With DFT (LDA), we obtain for Pd2P in #225 a volume of 14.7 Å³ per atom.

With r²SCAN+rVV10+SOC, we obtain for Ca4As2ClBr in P2/m a volume of 27.0 Å³ per atom.

With DFT (LDA), we obtain for ordered Cd0.25Hg0.75Te0.25Se0.75 in #8 a volume of 29.4 Å³ per atom.

With PET-OMAD-S (machine-learned potential), we obtain for InHf4C2Se in #187 a volume of 16.4 Å³ per atom.

Calculations on RbNaAg2Te2 in P-3m1 with DFT-HSE06 yield a volume of 30.3 Å³ per atom.

With vdW-DF2, we obtain for BaSO3 in #11 a volume of 17.5 Å³ per atom.

With PET-OMAD-S (machine-learned potential), we obtain for TaP2 in #2 a volume of 15.6 Å³ per atom.

Calculations on InGaSe3 in P21/m with DFT (LDA) yield a volume of 26.3 Å³ per atom.

Calculations on ordered Sc0.25In0.25Al0.5N in #115 with vdW-DF-cx yield a volume of 12.7 Å³ per atom.

Calculations on TiMgNa2Se4 in #82 (under an applied pressure of 1 GPa) with DFT-HSE06 yield a volume of 27.9 Å³ per atom.

Calculations on Ru2Ge in Fm-3m with DFT-r2SCAN yield a volume of 15.6 Å³ per atom.

With HSE12, we obtain for Sn2NbZrSb2 in #99 a volume of 22.5 Å³ per atom.

With DFT-PBEsol, we obtain for CSi3 in P2/m a volume of 13.5 Å³ per atom.

With MACE-MPA-0+D3(BJ) (machine-learned potential), we obtain for AlGaNP in #156 (+1.5% axial strain in the [0001] direction) a volume of 15.4 Å³ per atom.

With r²SCAN+SOC, we obtain for AlCu5 in #189 a volume of 11.8 Å³ per atom.

With DFT-PBEsol, we obtain for LiY2Si2 in #127 a volume of 20.8 Å³ per atom.